Compound  Space group  System  Theory  Remark  Surface energy [J/m²]
(100) TiNi4Cu3 surface  I4/mmm  5.5 Å film  PBEsol  -  2.30
(10-10) NiSn surface  P6/mmm  10.6 Å film  PBEsol  -  1.28
(100) FePtNi2 surface  I4/mmm  5.5 Å film  PBEsol  -  2.54
(100) ordered Sr0.5Ca0.5Te2 surface  P4/nbm  10.3 Å film  MACE-MPA-0 (machine-learned potential)  -  0.36
(010) Sc2HfNiCu2Al3 surface  Amm2  12.0 Å film  r2SCAN  -  1.87
(001) Y2PbTe4 surface  C2/m  20.4 Å film  HSE12+SOC  doubtful: it includes the strain energy of another functional's geometry  0.70
(11-20) KAgF6 surface  R-3m  3.8 Å film  LDA  -  0.26
(001) In2Al surface  C2/c  6.7 Å film  r2SCAN+D3(BJ)-ATM+SOC  -  0.62
(110) CsCl-type FeSi surface  -  9.7 Å film  WC  doubtful: it includes the strain energy of another functional's geometry  2.01
(100) Al3PAs2 surface  I-4m2  7.9 Å film  BLYP  doubtful: it includes the strain energy of another functional's geometry  0.69
(11-20) V2CGe surface  R3m  5.9 Å film  HSE06  doubtful: it includes the strain energy of another functional's geometry  2.59
(10-10) Zr2Ni4ZnAl surface  P-3m1  7.0 Å film  SevenNet-0 (machine-learned potential)  -  2.08
(110) Ti2Ag3 surface  P4/nmm  4.7 Å film  PBEsol  -  1.49
(10-11) V7Fe6 surface  R-3m  8.0 Å film  PBEsol  doubtful  3.30
(100) MoRh4Pt4 surface  I4/mmm  8.2 Å film  HSE06  doubtful: it includes the strain energy of another functional's geometry  2.57
YBiO4  P2/c  (001) surface, 5.4 Å film  SevenNet-0+D3(BJ) (machine-learned potential)  -  1.14
(010) MgRuGa2 surface  P21/c  11.1 Å film  BEEF-vdW  doubtful: it includes the strain energy of another functional's geometry  1.41
(010) Zn5SSe2Te2 surface  Cm  8.2 Å film  r2SCAN+D3(BJ)-ATM+SOC  doubtful: it includes the strain energy of another functional's geometry  0.45
(10-10) delafossite CuGaO2 surface  R-3m  6.9 Å film  r2SCAN  -  1.95
Nb4W2Mo3  P-3m1  (11-20) surface, 9.0 Å film  MACE-MPA-0 (machine-learned potential)  -  2.66
(010) TiV6Mo5 surface  Cmmm  6.5 Å film  HSEsol  doubtful: it includes the strain energy of another functional's geometry  3.25
(010) InGa2BAs4 surface  Cm  9.8 Å film  LDA  doubtful: it includes the strain energy of another functional's geometry  0.63
(100) Y2ScGe2 surface  P4/mbm  14.5 Å film  SevenNet-0 (machine-learned potential)  -  1.16
(110) CsCl-type RhGa surface  -  6.4 Å film  r2SCAN  -  1.42